DFT results

1. CsK3V4N8 (space group P-4m2): PBEsol (remark: doubtful: the cell and its end members may not have kept one structure) CsVN$_{2}$–KVN$_{2}$ mixing energy (Fd-3m endmembers as reference) -1.071 meV per atom
2. Cs$_{3}$KV$_{4}$N$_{8}$ (space group P-4m2): WC CsVN$_{2}$–KVN$_{2}$ mixing energy (Fd-3m endmembers as reference) -1.050 meV per atom